revPBE gives CuZr (space group Pm3̄m, #221) a volume of 18 A^3/atom.

DFT (PBE) gives TiPdSi₂ (space group P2₁/m, #11) (+1.6% biaxial strain parallel to (100)) a volume of 15 A^3/atom.